Simulation summary

crystal, system, method, remark, harmonic frequency [cm⁻¹]
"SiO2 (amorphous, surface OH: 4.1 nm⁻²)", "band of the Si-O stretch of OH bonded to Si (mixed with the motion of the slab's own bonds; bend of OH bonded to Si; the higher in wavenumber of 2 such; one mode per cell) at the reacting site after the step O-H* + O-Si(nPr)Cl2* → (O)2Si(nPr)Cl* + HCl (earlier: Si(nPr)Cl3 binds at O-H and loses Cl as HCl), 1.5 nm² cell", rev-vdW-DF2, "such values missed their lab check in r2SCAN+rVV10; one small patch, and a learned potential made the glass; the product may have lower forms", 1010